monoclinic CsLiBaI₄ in P2₁/m by r2SCAN+rVV10 → EFG Vzz (Cs) -3.13 ×10²¹ V/m², Cs quadrupolar asymmetry parameter ηQ 0.45, Cs quadrupolar coupling constant CQ (absolute value) 0.260 MHz, highest ν_NQR(Cs) 0.055 MHz, EFG Vzz (Li) -0.027 ×10²¹ V/m², Li quadrupolar asymmetry parameter ηQ 0.31
Bi2Fe2O7 in Fd-3m by hybrid DFT (HSE06) → largest sphere-integrated Fe moment magnitude 3.65 μB
Ag5Zn3 in P4/mmm by DFT (r2SCAN) → Bader partial charge averaged over Ag sites -0.17 e, Bader partial charge averaged over Zn sites 0.29 e
orthorhombic MgPd₃Ga in Cmcm by DFT (r2SCAN) → formation enthalpy -0.6 eV atom⁻¹
Sc2Pd3Zn4 in C2/m by DFT (r2SCAN) → elastic tensor component C46 -17.4 GPa
orthorhombic Rb₂CuClF₃ in Aea2 by r2SCAN+U → rubidium 4p occupation number per atom 6.0, VBM-referenced center of mass of the occupied Rb 4p partial DOS -8.15 eV, copper 3d occupation number per atom 9.1, VBM-referenced center of mass of the occupied Cu 3d partial DOS -2.73 eV, chlorine 3p occupation number per atom 5.7, VBM-referenced center of mass of the occupied Cl 3p partial DOS -1.17 eV
sanguite (potassium trichloridocuprate(II)) by hybrid DFT (HSE06) → largest sphere-integrated Cu moment magnitude 0.65 μB
tetragonal VFe₄Co in P4/mmm by DFT (r2SCAN) → shortest Fe–Co distance 2.46 Å, Fe–Fe nearest-neighbor distance 2.50 Å, shortest V–Fe distance 2.50 Å
orthorhombic Sc₆AuAl₅ in Cmmm by DFT (r2SCAN) → Bader partial charge averaged over Sc sites 1.36 e, Bader partial charge averaged over Au sites -1.99 e, Bader partial charge averaged over Al sites -1.24 e
orthorhombic barium rhenium hydride in Cmcm by DFT (r2SCAN) → formation enthalpy -0.3 eV atom⁻¹
K2Sc2ZrS6 in C2/m by r2SCAN+rVV10 → energy separation ΔE to the next valence band 0.00 eV
monoclinic Ba₂AgAu₆Sn in C2/m by DFT (r2SCAN) → average volume per atom 26 Å³ per atom
La2MgNi in P4/mmm by DFT (r2SCAN) → average volume per atom 27 Å³ per atom
BaZnSi in Pmmm by DFT (r2SCAN) → reflectivity (450 nm) 40 %, reflectivity (550 nm) 34 %, reflectivity (633 nm) 36 %, reflectivity (650 nm) 37 %
monoclinic TbDy₂YN₄ in P2/m by DFT (r2SCAN) → electron effective mass for density of states calculations 0.56 m_e, conduction band effective density of states Nc at 300 K 1e+19 per cm³, spacing of the two lowest CBs 0.00 eV, hole eff. mass 0.50 m_e, mh* (DOS) 1.2 m_e, valence band effective density of states Nv at 300 K 3.2e+19 per cm³
orthorhombic ordered TaW₀.₂₅Mo₀.₇₅ in Pmmm by DFT (r2SCAN) → spectral position of the reflectivity minimum 490 nm, reflectance at the dip 47 %
triclinic Ca₂CoIrO₆ in P1̄ by r2SCAN+U → electron effective mass for density of states calculations 2.2 m_e, conduction band effective density of states Nc at 300 K 8e+19 per cm³, energy offset of the next same-spin conduction band 0.05 eV, hole eff. mass 4.0 m_e, mh* (DOS) 5.7 m_e, valence band effective density of states Nv at 300 K 3.4e+20 per cm³
La2Y2Au3 in I213 by DFT (r2SCAN) → formation enthalpy -0.7 eV atom⁻¹
monoclinic Na₂BrF₈ in C2/m by DFT (r2SCAN) → valence band effective density of states Nv at 300 K 1.9e+21 per cm³, spacing between the uppermost valence band and the next one of like spin 0.00 eV, absolute VBM↑–VBM↓ separation 0.00 eV
orthorhombic MgRhZn in Amm2 by DFT (r2SCAN) → average volume per atom 15 Å³ per atom
monoclinic BaFe₂F₈ in C2 by r2SCAN+U → barium 5p occupation number per atom 6.0, VBM-referenced center of mass of the occupied Ba 5p partial DOS -8.77 eV, iron 3d occupation number per atom 5.5, VBM-referenced center of mass of the occupied Fe 3d partial DOS -4.96 eV, fluorine 2p occupation number per atom 5.7, VBM-referenced center of mass of the occupied F 2p partial DOS -2.02 eV
rhombohedral CrHf₃Se₈ in R3̄m by r2SCAN+rVV10 (remark: metallic, and in good metals electrons carry most of the heat) → B/G ratio 2.39, longitudinal wave velocity 2.80 km/s, sound velocity vT (shear mode) 1.45 km/s, mean acoustic wave velocity 1.62 km/s, T_Debye 166 K, minimum lattice thermal conductivity 0.37 W/(m·K)
tetragonal Ca₂Pt₃Al₄Si in P4̄m2 by DFT (r2SCAN) → unscreened Drude plasma energy 5.28 eV, minimum unscreened plasma energy over polarizations 3.11 eV, first (lowest) plasmon energy 14.62 eV, −ε′/ε″ (633 nm) 0.27, solar-weighted absorptance of an optically thick sample 32 %, T_vis of a 10 nm film 24 %
monoclinic hafnium pyroarsenate in P2₁/c by r2SCAN shifted to the HSE06 gap → energy at which direct absorption first reaches 1 per micrometre 6.65 eV, calculated onset energy in excess of the band gap Eg 0.40 eV, energy at which direct absorption first reaches 10 per micrometre 7.00 eV, 589 nm absorption coefficient due to k-conserving transitions 0.00 per μm, ideal solar conversion efficiency of a 0.5 micron thick PV cell without phonon-assisted absorption 0.0 %